Computed values

Calculations on MoZn₃ (Pm-3m, No. 221) with rev-vdW-DF2 yield a theoretical band gap of 0.00 eV. With bond-order (force field), we obtain for Cd₃SeTe₂ (P3m1, No. 156) (+1% [0001] uniaxial strain) a volume of 31.9 Å³ per atom. Calculations on Ga4Te3Se (P3m1) (+1% uniaxial strain along [0001]) with r2SCAN+D3(BJ) yield a hole mass (harmonic mean over directions) of 0.278 m_e. With r2SCAN meta-GGA, we obtain for AlGaHfMoO₈ (Cm, No. 8) (+2.4% biaxial strain parallel to (010)) an energy relative to the unstrained cell of 13.56 meV/atom and a mean in-plane stress, positive in tension of 7.139 GPa.